- Sb$_{3}$O$_{2}$S$_{3}$ [I4/mmm]: r2SCAN+rVV10 distance between nearest sulfur atoms 2.05 Å, d$_{NN}$(Sb–O) 2.27 Å, d$_{NN}$(Sb–S) 2.41 Å
- Mg$_{2}$Cu$_{2}$In [P4/mbm]: DFT-r2SCAN occupation n_3d per Cu atom 9.8, occupied Cu 3d band centre relative to E$_{F}$ -3.36 eV, occupation n_5s per In atom 1.5, occupied In 5s band centre relative to E$_{F}$ -5.79 eV, occupation n_5p per In atom 3.1, occupied In 5p band centre relative to E$_{F}$ -3.03 eV